Q: What does r2SCAN+rVV10 shifted to the HSE06 gap give for BOS in P1, #1?
A: The n(589 nm) at 48° from c is 1.72, the n(589 nm) at 55° from c is 2.01 and the na(589 nm) is 2.58.

Q: What does hybrid DFT (HSE06) give for PtNiO3 in R-3, #148?
A: The calculated band gap is 3.53 eV.

Q: What does DFT (r2SCAN) give for Fe10ZrSi2 in Immm, #71?
A: The density of states at the Fermi level is 0.53 per eV per atom.

Q: What does DFT (r2SCAN) give for Al2Ga2Hf3 in Immm, #71?
A: The ρλ along the worst axis is 51.1 ×10⁻¹⁶ Ω m².

Task: estimate the r2SCAN+rVV10 result for AuRb3Cs2P2 in P63/mmc, #194.
Answer: electron DOS mass mde 0.36 mₑ, effective density of states for electrons at T = 300 K 5.5e+18 cm⁻³, spacing of the two lowest CBs 0.33 eV, hole effective mass mh* 1.3 mₑ, hole DOS mass mdh 2.6 mₑ and valence band effective density of states Nv at 300 K 1.1e+20 cm⁻³

Q: What does DFT (r2SCAN) give for AlAcLi2O4 in I-42m, #121?
A: The CBM effective mass is 0.47 mₑ.

Q: What does r2SCAN+rVV10 give for Fr3RbTe2O6 in P-3m1, #164?
A: The 2p orbital population per O atom (occupied states) is 5.1 and the DOS-weighted average of E − E_VBM over occupied O 2p states is -1.51 eV.

Q: What does DFT (r2SCAN) give for CaMgAgGa2 in I-4m2?
A: The real part of the dielectric constant at a wavelength of 633 nm is -3.9 and the Im(ε) at 633 nm is 14.

Task: estimate the DFT (r2SCAN) result for Sn4AuPd3Y2 in P-4m2, #115.
Answer: volume per atom 21.9 Å^3/atom

Q: What does DFT (r2SCAN) give for ZnSc6P2S3 in C2/m, #12?
A: The hyperbolic window width is 0.00 eV and the mean imaginary part of the interband dielectric function from 800 to 2500 nm is 27.

Q: What does r2SCAN+U give for Sn2FeBaF8 in P-1, #2?
A: The 5p orbital population per Sn atom (occupied states) is 0.9, the DOS-weighted average of E − E_VBM over occupied Sn 5p states is -4.27 eV, the 2p orbital population per F atom (occupied states) is 5.7 and the DOS-weighted average of E − E_VBM over occupied F 2p states is -4.78 eV.

Q: What does hybrid DFT (HSE06) give for NbY3N4 in Cmmm, #65?
A: The calculated band gap is 0.00 eV.

Task: estimate the r2SCAN shifted to the HSE06 gap result for OsNiTi2Sb2 in I-42d, #122.
Answer: calculated energy difference ΔE (absorption onset minus band gap) 0.44 eV, photon energy hν at the 10 per micron onset of direct absorption 1.79 eV, absorption coefficient at 589 nm from direct transitions 40 per μm and theoretical maximum power conversion efficiency of a 0.5 μm thick solar cell from direct absorption 19.5 %

Q: What does DFT (r2SCAN) give for GaRu4Mn2Ge in R-3m, #166?
A: The intensity reflection coefficient at 450 nm is 55 %, the intensity reflection coefficient at 550 nm is 55 %, the intensity reflection coefficient at 633 nm is 54 % and the intensity reflection coefficient at 650 nm is 54 %.

Q: What does DFT (r2SCAN) give for InPtPd in P21/m, #11?
A: The 4d orbital population per Pd atom (occupied states) is 9.4, the EF-referenced center of mass of the occupied Pd 4d partial DOS is -2.73 eV, the 5d orbital population per Pt atom (occupied states) is 9.1, the EF-referenced center of mass of the occupied Pt 5d partial DOS is -2.97 eV, the 5s orbital population per In atom (occupied states) is 1.0 and the EF-referenced center of mass of the occupied In 5s partial DOS is -6.77 eV.

Q: What does DFT (r2SCAN) give for Zn6Nb2Ti in P6/mmm, #191?
A: The ⟨q_Bader⟩(Ti) is 1.18 e, the ⟨q_Bader⟩(Nb) is 0.86 e and the ⟨q_Bader⟩(Zn) is -0.48 e.